Computed values

aqueous cleavage of the Si-O bond of SiF3-OSO2OH (a cluster model of SiO2 in sulfuric acid) by water (helped by H3PO4), microsolvated by 3 extra waters, 1 mol/L etchant, associative route; ωB97M-V/C-PCM//B3LYP-D4 (remark: this method missed its lab check; a lower path may exist); Gibbs free energy barrier at 25 °C (largest rise from the reactants or any preceding minimum, including off-path minima) 31.5 kJ/mol; log10 k (Eyring, per bond, k in s⁻¹, 25 °C, 1 M etchant) 7.3
clean Pt(111) surface versus an a-SiO$_{2}$ surface with 4.1 OH groups per nm², initial uptake of HfCl4 after the inhibitor acetylacetone (enol) (100 Pa; a layer with a one-molecule gap in each cell wherever it stays), precursor partial pressure 10 Pa; transition-state theory on rev-vdW-DF2//r2SCAN+rVV10 (no better than guessing on published processes) (remark: this method missed its lab check on sticking probabilities; first steps on ideal surfaces, not a film's selectivity; one patch of a glass that a learned potential made; the slab has a lower form; this approach missed its lab check on selectivity; uptake on Pt(111) may be too high); log10 of the uptake rate ratio of Pt(111) to SiO$_{2}$ at 150 °C 0.1
breakdown of CH$_{3}$OH already adsorbed on ruthenium (0001) into CH$_{3}$* and OH*; harmonic transition-state theory on r2SCAN+rVV10//rev-vdW-DF2 (remark: the same calculation in rev-vdW-DF2 missed its lab check on barriers); log10(k$_{f}$/s⁻¹) at 200 °C -4.8; log10(k$_{f}$/s⁻¹) at 300 °C -1.6; log10(k$_{f}$/s⁻¹) at 400 °C 0.7; log10(k$_{rev}$/s⁻¹) at 300 °C, per site at unit coverages -11.9; log10 of the reactive sticking coefficient at 300 °C -10.0
the aqueous oxidation of the Si-Ge bond of SiH2F-GeH3 (a cluster model of SiGe) by peracetic acid, 3 further explicit waters, etchant at 1 mol/L, multistep oxidation; ωB97M-V/C-PCM//B3LYP-D4 (remark: this method missed its lab check; the change with temperature is unreliable; ωB97M-V's barriers for Ge and SiGe are far above those from measured etch rates); log10 k (Eyring, per bond, k in s⁻¹, 80 °C, 1 M etchant) -0.9
gaseous Ti(NMe2)4, name: tetrakis(dimethylamido)titanium (TDMAT); ωB97X-D3(BJ); zero-point energy E$_{ZP}$ 8.939 eV
amorphous InGaZnO$_{4}$ quenched at 270 K/ps, O atom (bonded to 1 Ga and 2 Zn at 1.86 to 1.99 Å), non-defective cell, melt-quench realization 3; HSE06 on r2SCAN geometries (remark: such values missed their lab check; a learned potential made the glass); ¹⁷O C_Q 4.95 MHz
WOF$_{4}$(ads) → WOF$_{3}$(ads) + F(ads) on Si-terminated tetragonal WSi$_{2}$(112); rev-vdW-DF2 (remark: this method puts whole depositions too far uphill); reaction energy with each species adsorbed separately -2.41 eV
the reaction CH2NCH* → CHNCH* + H* on Si-terminated tetragonal MoSi2(112); rev-vdW-DF2 (remark: this method missed its lab check; the surface itself rearranges; the barrier may be too low, as DFT didn't follow the whole path); E$_{a}$ from the adsorbed reactant 1.29 eV